First-principles data

1. Ir(111) surface carrying 3.9 adsorbed sulfur atoms per nm², with no termination before adsorption, lateral cell area of 0.76 nm²: r²SCAN+rVV10 (remark: from a provisional projection) mean S-Ir ICOHP (added S bonded to 3 Ir, in an fcc hollow) -3.40 eV, mean S-Ir bond order ICOBI (added S bonded to 3 Ir, in an fcc hollow) 0.55